First-principles data

| Compound | Symmetry | Case | Theory | BEEF-vdW decomposition energy ΔEd (compound minus competing-phase mixture) [meV/atom] |
|---|---|---|---|---|
| Li4Ni3Ti2O9 | C2/m | compare: mixture | BEEF-vdW against the same mixture relaxed again | 29 |
| LiHf3N4 | Pm-3m | compare: mixture | BEEF-vdW against the same mixture relaxed again | 42 |